crystal  space group  case  method  remark  result
CaCu$_5$  P6/mmm  -  PBEsol  -  DOS near E$_F$ (about ±0.2 eV) 0.407 states/eV per atom
SnGe3  P-4m2  -  r2SCAN+D3(BJ)  -  DOS near E$_F$ (about ±0.2 eV) 0.026 states/eV per atom
Hf$_3$NbN$_4$  Pm$\bar{3}$m  -  r²SCAN  -  DOS near E$_F$ (about ±0.2 eV) 0.386 states/eV per atom
NaCl-type cerium monosulfide  -  lattice fixed to that of LaS  revPBE  doubtful  DOS near E$_F$ (about ±0.2 eV) 3.621 states/eV per atom; spin polarization P close to the Fermi level 75.52 %
Ti2RuFe  P4/mmm  -  PBE  doubtful  DOS near E$_F$ (about ±0.2 eV) 0.343 states/eV per atom
ZrNiSi$_2$  Pmn2$_1$  biaxially strained by +0.75% in the (100) plane  PBE  -  DOS near E$_F$ (about ±0.2 eV) 0.288 states/eV per atom; strain energy 1.142 meV per atom; average of the two in-plane principal stresses (tension taken as positive) 1.576 GPa
CuIn$_3$  P6$_3$/mmc  -  PBE  -  DOS near E$_F$ (about ±0.2 eV) 0.380 states/eV per atom
PtAu3  Pm-3m  on the lattice of Ru3Pt  PBE  doubtful  DOS near E$_F$ (about ±0.2 eV) 0.392 states/eV per atom; mean carrier speed at the Fermi energy 7.326 10⁵ m/s; Hill shear modulus 74.38 GPa; aggregate Young's modulus Y (VRH) 212.1 GPa; stiffness matrix element C11 517.8 GPa; stiffness matrix element C44 134.4 GPa
ZnInGe  F$\bar{4}$3m  lattice fixed to that of LiInGe  PBE  -  DOS near E$_F$ (about ±0.2 eV) 0.498 states/eV per atom; mean carrier speed at the Fermi energy 9.310 10⁵ m/s
Ga5AsSb4  P4/mmm  -  PW91  -  DOS near E$_F$ (about ±0.2 eV) 0.488 states/eV per atom
Ti$_2$TaW$_3$  P3m1  +1.6% biaxial strain parallel to (0001), zero out-of-plane strain  r²SCAN  -  DOS near E$_F$ (about ±0.2 eV) 1.001 states/eV per atom; strain energy 12.22 meV per atom; average of the two in-plane principal stresses (tension taken as positive) 7.556 GPa
SnPtSe4  P-3m1  -  LDA  -  DOS near E$_F$ (about ±0.2 eV) 0.182 states/eV per atom
PdAs2O6  P-31m  on the lattice of NiAs2O6  PBEsol  -  DOS near E$_F$ (about ±0.2 eV) 0.405 states/eV per atom; Hill shear modulus 45.48 GPa; aggregate Young's modulus Y (VRH) 128.6 GPa; stiffness matrix element C11 418.9 GPa; stiffness matrix element C12 253.7 GPa; stiffness matrix element C13 171.5 GPa
hexagonal Cl$_2$P$_2$SbTa  No. 187  -  vdW-DF-cx  -  DOS near E$_F$ (about ±0.2 eV) 0.613 states/eV per atom
WTiN  Pmn21  on the lattice of ZrTiN  LAK  -  DOS near E$_F$ (about ±0.2 eV) 0.599 states/eV per atom
CuAl2-type Zr$_2$Fe  -  -  LAK  -  DOS near E$_F$ (about ±0.2 eV) 0.773 states/eV per atom
Al3AsS3  R3m  -  rSCAN  -  DOS near E$_F$ (about ±0.2 eV) 0.415 states/eV per atom
TaWS4  -  sheet  r²SCAN  -  DOS near E$_F$ (about ±0.2 eV) 0.369 states/eV per atom
Si$_4$C$_3$Ge  Cm  -  optB88-vdW  -  DOS near E$_F$ (about ±0.2 eV) 0.216 states/eV per atom
TiPb$_2$S$_4$Se$_2$  P$\bar{3}$m1  lattice fixed to that of TiSn$_2$S$_4$Se$_2$  PBE+D3(BJ)  -  DOS near E$_F$ (about ±0.2 eV) 0.431 states/eV per atom
Ga$_3$NPAs  P3m1  -  LDA (VWN)  -  DOS near E$_F$ (about ±0.2 eV) 0.083 states/eV per atom
Ti2RhAl  P4/mmm  -  PBE  -  DOS near E$_F$ (about ±0.2 eV) 1.101 states/eV per atom; mean carrier speed at the Fermi energy 2.824 10⁵ m/s; directionally averaged bare plasma frequency 4.237 eV; bare in-plane plasma frequency ω$_p$,ab 4.525 eV; ω$_p$ ∥ c 3.591 eV; orientation-averaged ρλ product 9.009 10⁻¹⁶ Ω m²
ThGd  Pm-3m  -  r²SCAN  not the ground state  DOS near E$_F$ (about ±0.2 eV) 1.791 states/eV per atom; mean carrier speed at the Fermi energy 3.817 10⁵ m/s; spin polarization P close to the Fermi level 0.14 %; maximum site-projected spin moment 6.959 μB
Ni$_3$Zn  Pm$\bar{3}$m  -  LDA  -  DOS near E$_F$ (about ±0.2 eV) 1.030 states/eV per atom; mean carrier speed at the Fermi energy 2.455 10⁵ m/s; spin polarization P close to the Fermi level -42.64 %; Hill shear modulus 77.03 GPa; aggregate Young's modulus Y (VRH) 207.3 GPa; stiffness matrix element C11 273.3 GPa
TiTa$_2$Nb$_2$N$_5$  R3m  at 8 gigapascals  PBE  -  DOS near E$_F$ (about ±0.2 eV) 0.444 states/eV per atom
B2 PtAl  Pm$\bar{3}$m  -  PBEsol  -  DOS near E$_F$ (about ±0.2 eV) 0.326 states/eV per atom; mean carrier speed at the Fermi energy 10.23 10⁵ m/s
Au$_2$SbBi  P4/mmm  -  LDA  -  DOS near E$_F$ (about ±0.2 eV) 0.486 states/eV per atom; mean carrier speed at the Fermi energy 8.786 10⁵ m/s
Ag$_3$In$_3$Bi$_2$  Pm  -  PBE+D3  -  DOS near E$_F$ (about ±0.2 eV) 0.390 states/eV per atom
HfZrCuAl  F$\bar{4}$3m  -  r²SCAN  -  DOS near E$_F$ (about ±0.2 eV) 1.584 states/eV per atom; mean carrier speed at the Fermi energy 2.377 10⁵ m/s
HfZrSe2Te2  P2/m  on the lattice of HfPtSe2Te2  r²SCAN  doubtful  DOS near E$_F$ (about ±0.2 eV) 0.112 states/eV per atom
ScBN2  P-6m2  on the lattice of AlBN2  LDA  -  DOS near E$_F$ (about ±0.2 eV) 0.280 states/eV per atom; mean carrier speed at the Fermi energy 2.911 10⁵ m/s
K2ZrWO6  P4/mmm  -2.4% biaxial strain in the (100) plane, other dimensions held  PBE  -  DOS near E$_F$ (about ±0.2 eV) 0.110 states/eV per atom; strain energy 20.16 meV per atom; average of the two in-plane principal stresses (tension taken as positive) -10.72 GPa